Calculated properties

Cu2InGaO4 (space group P-3m1), -2.4% biaxial strain in the (0001) plane
functional: MACE-MPA-0 (machine-learned potential)
remark: without LO-TO splitting
highest zone-center phonon frequency: 662 cm-1

intermetallic IrNi$_2$Au (space group #47), at 3 GPa
functional: PBE
remark: doubtful
net magnetic moment: 0.21 μB/atom

CuIn4AuSn4 (space group C2), +1.5% biaxial strain in the (001) plane
functional: PBE+D3
remark: doubtful: the k-mesh, or the interpolation on it, may be too coarse
density of states within about 0.2 eV of the Fermi level: 0.386 states/eV per atom

intermetallic AgTl (space group #123)
functional: PET-OMat-S (machine-learned potential)
remark: doubtful: it relaxed to a cell whose proportions differ from the given one's by over 8%
elastic constant C44: 3.24 GPa
Poisson's ratio (Hill average): 0.437
longitudinal speed of sound in a polycrystal: 1.905 km/s
transverse speed of sound in a polycrystal: 0.638 km/s
elastic Debye temperature: 75.10 K

ordered Ge$_{0.5}$Sn$_{0.5}$O (space group #99)
functional: rev-vdW-DF2
hole mass (harmonic mean over directions): 1.186 m_e

InAlAsBi (space group #25)
functional: PBEsol
density: 5.929 g/cm³
mean distance to the nearest neighbour: 2.611 Å
lattice constant a: 4.342 Å
lattice constant b: 4.413 Å
lattice constant c: 6.223 Å
mean distance from the Bi site to its 4 nearest neighbours: 2.779 Å

LuScO2Br2 (space group P4mm), -1.2% biaxial strain in the (001) plane
functional: PBE+D3(BJ)
volume: 18.3 Å³/atom

CsRbFCl (space group #99)
functional: SevenNet-l3i5 (machine-learned potential)
lowest optical phonon at the zone centre (negative if imaginary): 18.21 cm⁻¹

Tl2SiBrI5 (space group I4mm), on the lattice of Cs2SiBrI5
functional: r2SCAN
calculated smallest direct gap: 0.761 eV

L12 ScPt3 (space group Pm-3m)
functional: r2SCAN+rVV10
bulk modulus: 227 GPa

intermetallic TiNbMo$_2$ (space group #225)
functional: PBE
lattice constant a: 6.394 Å
density: 8.452 g/cm³
mean distance to the nearest neighbour: 2.769 Å

Th$_2$MnN$_3$ (thorium manganese nitride) (space group #12)
functional: r2SCAN
remark: doubtful: differences from other cells or methods may come from unequal k-meshes, smearings or other settings
largest spin moment on one atom: 2.417 μB